Simulation summary

* hydroxylated α-cristobalite SiO2(101) (single silanols, 4.9 OH/nm²), band of the O-H stretch of weakly hydrogen-bonded OH bonded to Si (the lower in wavenumber of 2 such; one mode per cell) at the reacting site before the step O-H* + Hf(MeCp)2Me(OMe) → O-Hf(MeCp)Me(OMe)* + MeCpH, supercell cross-section 1.6 nm²: DFT-PBEsol (remark: such values missed their lab check in r2SCAN+rVV10) ω_harm 3493 1/cm
* periclase (MgO), lithium substitutional on magnesium paired with a fluorine substitutional on oxygen (Li_Mg–F_O), global-minimum configuration found for each charge state: DFT-HSE06 (remark: not checked against measurements) algebraically smallest eigenvalue of Pij, the elastic dipole tensor, in the 0 charge state (positive if the crystal expands) -0.3 eV, second-largest principal component of the elastic dipole tensor for charge state 0 (positive if the defect expands the lattice) 0.5 eV, elastic dipole tensor, max. principal value (q = 0, > 0 for expansion) 0.5 eV